* V_O defect in amorphous InGaZnO4 with a low density of 4.75 g/cm³, 168-atom model no. 8: DD-PBE0 (remark: a learned potential made the glass; not checked against measurements; corrected for the glass's own relaxation) transition level below conduction band (+2/0, between each charge's most stable site) 0.78 eV
* a-SiO2 with OH coverage of 4.1 nm⁻², C atom (in C12H34N4Zr; bonded to 2 H, N and C; one of 4 alike) of reacted Zr(NEtMe)4 (turned into C12H34N4Zr (with H2 from the slab, on O)), adsorbate coverage of 0.69 per nm²: r2SCAN ΔSCF on r2SCAN+rVV10 geometries (remark: not checked against measurements; one small patch, and a learned potential made the glass; the surface is metastable, as it has a lower form; other products may be lower) core-level C 1s binding-energy shift (relative to C bonded to 2 H, N and C in gaseous Zr(NEtMe)4) 0.68 eV, initial-state part of the C 1s shift (relative to C bonded to 2 H, N and C in gaseous Zr(NEtMe)4) 1.38 eV, final-state (screening) part of the C 1s shift (relative to C bonded to 2 H, N and C in gaseous Zr(NEtMe)4) -0.70 eV
* C6H6 adlayer on the Ru(10-11) surface, periodic surface cell of 1.59 square nanometres: RPBE//rev-vdW-DF2 (remark: not checked against measurements; a forced packing, past saturation) mean adsorption energy per adsorbate (negative if bound) (3.2 per nm²) 0.33 eV
* BF adsorbed on Mo(110) with an B precoverage of 23.2 nm⁻², periodic surface cell of 1.12 square nanometres: rev-vdW-DF2 net Bader charge on the adsorbate 0.34 e, work function change on adsorption 0.06 eV, highest harmonic wavenumber of the adsorbate 1138 cm-1